Within PBEsol+SOC, AgCoLaSi2 (F222) is found to have a density of states within about 0.4 eV of the Fermi energy of 0.692 states/eV per atom, a max. atomic spin moment ms of 1.092 Bohr magnetons and a magnitude of the largest atomic orbital magnetic moment of 0.133 Bohr magnetons.